1. SiO2 on a Si(001) substrate (model #2), Si dangling bond (backed by three Si, a model of the Pb1 centre) near the interface, 1.1 Å into the Si from interface 2, total charge 0, reaction: Si• + HF → Si-F + H: HSE (remark: one path at one site in one model; the released atom ends up bonded, not free; an end point may not be fully relaxed; the products have a lower arrangement; not checked against measurements) final-state energy relative to the isolated neutral dangling bond and gas-phase HF -0.05 eV
2. one Ru adatom on 0.25 ML O/Ir(111): r2SCAN+rVV10 (remark: not checked against measurements; the search for paths was incomplete; a lower site may have been missed; the adatom is metastable, as it's lower once it enters or rearranges the surface; it may sink or react before it hops; the added element's arrangement is assumed) adatom migration barrier for hopping in the most favorable direction 1.055 eV
3. LaF3(0001) surface, ligand transfer F* + BCl3 → Cl* + BFCl2, which hands Cl to a top La atom (originally bonded to 9 F; already with 2 Cl in place of as many F), 1.33 nm² supercell: HSE06-D3(BJ)//r2SCAN+rVV10 (remark: not checked against measurements; other bonds change too) adsorption energy before reaction (negative if bound) -1.35 eV, energy change of reaction, separated reactants to products after desorption -0.81 eV, energy of reaction from the isolated reactants to the adsorbed products, without desorption -1.28 eV, E_des of the gaseous product 0.48 eV
4. single W adatom on one layer of pseudomorphic Rh on Cu(111): r2SCAN+rVV10 (remark: this method missed its lab check on metal adatoms; the program warned about an electronic state; the slab's magnetism may be an artefact; the added element's arrangement is assumed) adsorption energy relative to the free atom (negative = bound) -5.786 eV
5. tetragonal strontium titanium oxide (I4/mcm, tetragonal), ruthenium substitutional on titanium, charge -1, spin 1/2, about C4h symmetry, nucleus: O with 1 Ti at 1.84 Å, 1 Ru at 2.03 Å and 4 Sr at 2.75 to 2.78 Å, 2.03 Å from the atom with the most spin, mean of 2 alike: PBEsol on HSE06 geometries (remark: some of the distortion may be the host's own) ¹⁷O hyperfine coupling (Axx + Ayy + Azz)/3 -0.10 MHz, ¹⁷O dipolar hyperfine coupling T (A∥ = a_iso + 2T) 0.67 MHz, ¹⁷O quadrupole coupling constant -2.80 MHz, Voronoi spin population of the atom 0.001 electrons
6. adlayer of N(CH3)2 on Al-terminated D023-ZrAl3(110), supercell area of 1.47 nm²: rev-vdW-DF2 (remark: the surface itself rearranges; may be far too high, as forms that rebuild the surface were set aside) Φ(θ = 6.8 nm⁻²) 3.10 eV, Bader net charge per adsorbed species (mean) at 6.8/nm² -0.90 e
7. ZrO2 (Pca21), polar orthorhombic structure, axes b < c < a, in shear on (001) along [010], other stresses relaxed: GGA-PBEsol (remark: the same calculation in r2SCAN missed its lab check) ideal shear strength (first maximum of the true stress) 7.09 GPa
8. theta-aluminium oxide, bromine interstitial, ground-state configuration along the migration path: HSE (remark: not checked against measurements) relaxation volume of the defect with charge +1, electron chemical potential at the VBM 19.0 Å^3, ΔV_rel (q = +1, EF = EC) 26.2 Å^3
9. O_i near the o-HfO2(100)/a-SiO2 interface, 0.5 Å inside amorphous SiO2 from interface 1, 1×Hf + 1×O bonding in charge state +1, 1×Hf + 1×Si in charge state -2: HSE (remark: one site in one model; this method missed its lab check; includes rebonding) offset ΔQ of the potential energy minima in the configuration coordinate diagram, +1/-2 11.7 amu^½ Å
10. (Nd, Al) co-substituted perovskite SrTiO3 (2 Nd on Sr sites and 2 Al on Ti sites per 8 formula units), disorder modeled by one quasirandom supercell at zero stress: r2SCAN+rVV10 (remark: not checked against measurements) total energy relative to the perovskite end members (0.75 SrTiO3 + 0.25 NdAlO3) 67.3 meV per formula unit
11. C (Fd-3m), Co on C's site, charge -2, 3 unpaired electrons, no free-carrier scattering, 1e20 defects/cm³: HSE06 (partly with r2SCAN force constants) + T-matrix and Boltzmann transport (remark: the same calculation in r2SCAN missed its lab check on dopants that give free carriers; leaves out scattering by the defect's spin or reorientation; from a small supercell, whose images affect the defect strongly) average mass-only phonon-defect scattering rate at 4 THz 0.78 ns⁻¹, average mass-only phonon-defect scattering rate at 6 THz 5.9 ns⁻¹, average mass-only phonon-defect scattering rate at 8 THz 38 ns⁻¹, average mass-only phonon-defect scattering rate at 12 THz 370 ns⁻¹, average mass-only phonon-defect scattering rate at 16 THz 91 ns⁻¹, average mass-only phonon-defect scattering rate at 24 THz 74 ns⁻¹
12. bare α-quartz SiO2(0001), closed by siloxane bridges, reaction ZrCl4 → ZrCl3* + Cl* (dissociative adsorption), 1.44 nm² cell: r2SCAN+rVV10 (remark: one edge is a state of the slab's back) highest occupied level of the slab relative to the vacuum level before the reaction -8.78 eV, energy of the slab's lowest unoccupied state relative to the vacuum level before reaction -2.26 eV